According to r2SCAN, MnP-type NiSi with Ru substituted on Ni sites at the (101) twin boundary (preferred segregation site, areal solute density 1/1.01 nm⁻²) has a distance between the ruthenium solute and its closest silicon neighbor of 2.31 Å, a distance between the ruthenium solute and its closest nickel neighbor of 2.65 Å, a Bader partial charge of the Ru impurity atom of -1.15 e and a ruthenium solute atomic volume from Voronoi analysis of 12.4 Å³.